First-principles data

Crystal; Symmetry; Case; Method; Result
Ta3N2; R-3c, No. 167; -; vdW-DF3-opt2; density of electronic states g(E) within roughly 0.2 eV on either side of the Fermi level 0.463 states/eV per atom
HfCo2Si2; I4/mmm, No. 139; under +3.6% shear between [100] and [001]; vdW-DF3-opt2; "density of electronic states g(E) within roughly 0.2 eV on either side of the Fermi level 0.539 states/eV per atom; strain energy per atom 6.196 meV per atom; σ_shear 4.193 GPa"
IrZrGe; P-62m, No. 189; -; DFT (LDA); density of electronic states g(E) within roughly 0.2 eV on either side of the Fermi level 0.563 states/eV per atom
Ti2MoSiC4; P3m1, No. 156; -; DFT (LDA); density of electronic states g(E) within roughly 0.2 eV on either side of the Fermi level 0.322 states/eV per atom
Ta2CoAl3; R-3m; -; TM; density of electronic states g(E) within roughly 0.2 eV on either side of the Fermi level 0.779 states/eV per atom
Ga2PN; P3m1, No. 156; -; DFT-HSE06; density of electronic states g(E) within roughly 0.2 eV on either side of the Fermi level 0.041 states/eV per atom
Ni2LiP2; I4/mmm, No. 139; (001)-plane biaxial strain: +3%; DFT-r2SCAN; "density of electronic states g(E) within roughly 0.2 eV on either side of the Fermi level 0.482 states/eV per atom; strain energy per atom 14.13 meV per atom; mean in-plane stress σ∥ (positive = tensile) 5.740 GPa"
GaNi4Y; Cmmm, No. 65; -; DFT-PBEsol; "density of electronic states g(E) within roughly 0.2 eV on either side of the Fermi level 0.567 states/eV per atom; G_VRH 73.10 GPa; Young's modulus (Voigt–Reuss–Hill average) 190.1 GPa; Poisson's ratio (Voigt–Reuss–Hill average) 0.300; aggregate compressional wave velocity VP 5.649 km/s; transverse wave speed cT in a polycrystalline solid 3.020 km/s"
AlPt2V; Fm-3m, No. 225; at the lattice parameters of VNi2Al; LDA (VWN); "density of electronic states g(E) within roughly 0.2 eV on either side of the Fermi level 1.109 states/eV per atom; Fermi velocity averaged over the Fermi surface 3.241 10⁵ m/s; max. atomic spin moment ms 0.000 Bohr magnetons"
IrGe; P63/mmc, No. 194; at the lattice parameters of IrSn; MS1; "density of electronic states g(E) within roughly 0.2 eV on either side of the Fermi level 0.547 states/eV per atom; Fermi velocity averaged over the Fermi surface 5.688 10⁵ m/s"
Ta3Ru4Cu; Pmmm; +4.5% uniaxial strain along [001]; rev-vdW-DF2; density of electronic states g(E) within roughly 0.2 eV on either side of the Fermi level 0.373 states/eV per atom
BaZn; P4/mmm; on the lattice of BaMg; DFT-r2SCAN; "density of electronic states g(E) within roughly 0.2 eV on either side of the Fermi level 0.858 states/eV per atom; Fermi velocity averaged over the Fermi surface 5.453 10⁵ m/s; orientationally averaged unscreened plasma frequency 4.250 eV; intraband plasma energy for polarisation parallel to the basal plane 4.254 eV; c-axis unscreened plasma energy 4.241 eV; directionally averaged resistivity–mean free path product 17.01 10⁻¹⁶ Ω m²"
3R-tantalum disulfide; -; (0001)-plane biaxial strain: +1%; rev-vdW-DF2; "density of electronic states g(E) within roughly 0.2 eV on either side of the Fermi level 0.800 states/eV per atom; Fermi velocity averaged over the Fermi surface 2.565 10⁵ m/s; strain energy per atom 3.319 meV per atom; mean in-plane stress σ∥ (positive = tensile) 2.678 GPa"
SnTaSe2; P-6m2, No. 187; -2.25% [1-100] uniaxial strain; DFT-PBEsol; "density of electronic states g(E) within roughly 0.2 eV on either side of the Fermi level 0.387 states/eV per atom; Fermi velocity averaged over the Fermi surface 5.189 10⁵ m/s; strain energy per atom 4.562 meV per atom; uniaxial stress (tension positive) -2.927 GPa"
CrB-type scandium monosilicide; Cmcm, No. 63; -; HISS; "density of electronic states g(E) within roughly 0.2 eV on either side of the Fermi level 0.386 states/eV per atom; Fermi velocity averaged over the Fermi surface 5.944 10⁵ m/s"
nickel monosilicide (NiSi); C2/m, No. 12; -; DFT-HSE06; "density of electronic states g(E) within roughly 0.2 eV on either side of the Fermi level 0.294 states/eV per atom; Fermi velocity averaged over the Fermi surface 10.46 10⁵ m/s"
CaF2-type cobalt disilicide; -; +2% (111) biaxial strain, out-of-plane dimension fixed; DFT-HSE06; "density of electronic states g(E) within roughly 0.2 eV on either side of the Fermi level 0.274 states/eV per atom; Fermi velocity averaged over the Fermi surface 9.390 10⁵ m/s"
Mo3Ta2Ti; P4/mmm, No. 123; -; LDA (VWN); density of electronic states g(E) within roughly 0.2 eV on either side of the Fermi level 1.112 states/eV per atom
LiCu6Ge; P-6m2; -; r2SCAN-L; density of electronic states g(E) within roughly 0.2 eV on either side of the Fermi level 0.276 states/eV per atom
Cu2RhTi; I4/mmm, No. 139; -; SCAN; "density of electronic states g(E) within roughly 0.2 eV on either side of the Fermi level 0.396 states/eV per atom; Fermi velocity averaged over the Fermi surface 4.139 10⁵ m/s"
AuPd2RhMg4; R-3m, No. 166; -2% [0001] uniaxial strain; DFT-HSE06; "density of electronic states g(E) within roughly 0.2 eV on either side of the Fermi level 0.369 states/eV per atom; strain energy per atom 3.637 meV per atom; uniaxial stress (tension positive) -3.482 GPa"
NiAsS4; C2/m, No. 12; -; rev-vdW-DF2; density of electronic states g(E) within roughly 0.2 eV on either side of the Fermi level 0.581 states/eV per atom
CuTi2B2; Cmmm, No. 65; -; HISS+SOC; density of electronic states g(E) within roughly 0.2 eV on either side of the Fermi level 0.262 states/eV per atom
Nb2Si; P63/mmc, No. 194; at the lattice parameters of Hf2Si; DFT-HSE06; density of electronic states g(E) within roughly 0.2 eV on either side of the Fermi level 0.731 states/eV per atom
InRu2Ta; Fm-3m, No. 225; at the lattice parameters of TaRu2Al; revTPSS; density of electronic states g(E) within roughly 0.2 eV on either side of the Fermi level 0.088 states/eV per atom
Au3RhHf2; P4mm, No. 99; -; TM; density of electronic states g(E) within roughly 0.2 eV on either side of the Fermi level 0.466 states/eV per atom
CuAuLaCa; Amm2, No. 38; at the lattice parameters of CaLaPdCu; DFT-PBEsol; "density of electronic states g(E) within roughly 0.2 eV on either side of the Fermi level 0.734 states/eV per atom; Fermi velocity averaged over the Fermi surface 3.564 10⁵ m/s"
InB4P5; Imm2, No. 44; -; DFT-r2SCAN; density of electronic states g(E) within roughly 0.2 eV on either side of the Fermi level 0.037 states/eV per atom
In2NiPd; Fm-3m, No. 225; -; BEEF-vdW; "density of electronic states g(E) within roughly 0.2 eV on either side of the Fermi level 0.417 states/eV per atom; Fermi velocity averaged over the Fermi surface 8.506 10⁵ m/s; G_VRH 28.33 GPa; Young's modulus (Voigt–Reuss–Hill average) 77.84 GPa; elastic stiffness c11 121.6 GPa; elastic stiffness c12 93.26 GPa"
MoCr2Nb2Ta; Cmmm, No. 65; -; DFT-PBEsol; "density of electronic states g(E) within roughly 0.2 eV on either side of the Fermi level 0.771 states/eV per atom; G_VRH 79.36 GPa; Young's modulus (Voigt–Reuss–Hill average) 212.9 GPa; Poisson's ratio (Voigt–Reuss–Hill average) 0.341; aggregate compressional wave velocity VP 5.627 km/s; transverse wave speed cT in a polycrystalline solid 2.763 km/s"
AlWO4; Cmmm, No. 65; -; DFT-PBEsol; density of electronic states g(E) within roughly 0.2 eV on either side of the Fermi level 0.206 states/eV per atom
Zn2Pd2MgBa; P-3m1, No. 164; +1% (11-20) biaxial strain, out-of-plane dimension fixed; DFT-HSE06; "density of electronic states g(E) within roughly 0.2 eV on either side of the Fermi level 0.339 states/eV per atom; strain energy per atom 1.515 meV per atom; mean in-plane stress σ∥ (positive = tensile) 1.099 GPa"